Calculated properties

With AMSET (on r2SCAN's bands), we obtain for RbLiHgS$_2$ (space group I$\bar{4}$m2, tetragonal) (light: 450, lifetime: 1, gap: G0W0, bands: semilocal) an electron mobility (μ$_e$) of the cell's absorber of 52.8 cm²/(V s) and a hole mobility μ$_p$ in the solar cell of 6.6 cm²/(V s).
Calculations on Gd$_6$NiTe$_2$ (space group P$\bar{6}$2m, hexagonal) with DFT (r2SCAN) yield a shear strain corresponding to the ideal shear strength of 22 % and an ideal strength τ$_{max}$ for (001)[100] shear of 5.51 GPa.
Calculations on Ba$_2$InOsO$_6$ (space group Fm$\bar{3}$m, cubic) with derived from the RPA on the spins' coupling (on r2SCAN+U's orbitals) yield a ΔE$_{RPA}$ = E(FM) − E(lowest antiparallel order) of 24 meV per magnetic atom.
With DFT (r2SCAN), we obtain for MnFeB (space group C2/m, monoclinic) a ρ$_{calc}$ of 7.14 g/cm^3, an energy above the convex hull of competing phases of 88 meV/atom, a cohesive energy of 4.92 eV atom⁻¹ and an electronic DOS g(E$_F$) of 0.39 per eV per atom.
With hybrid DFT (HSE06), we obtain for La$_5$V$_2$O$_{12}$ (space group C2/m, monoclinic) (remark: the magnetic order is undecided) a maximum atomic magnetic moment μ$_{max}$ of 0.42 μB, a saturation magnetic polarisation J$_s$ of 0.00 T and an energy gain of the FM state over the most stable alternative spin configuration of 0.0 meV per magnetic atom.
Calculations on a (011)-oriented BaSnS$_3$ surface (space group Pnma, orthorhombic) with DFT (r2SCAN) yield a surface formation energy of 0.4 J/m^2.
With DFT (r2SCAN), we obtain for cubic ZnZrF$_6$ an E$_{form}$ of -3.5 eV atom⁻¹.
With DFT (r2SCAN), we obtain for Nb$_5$CuSn$_3$ (space group P6$_3$/mcm, hexagonal) a ρ$_{calc}$ of 8.90 g/cm^3, an energy above the convex hull of competing phases of 3 meV/atom, a cohesive energy of 5.27 eV atom⁻¹ and an electronic DOS g(E$_F$) of 0.50 per eV per atom.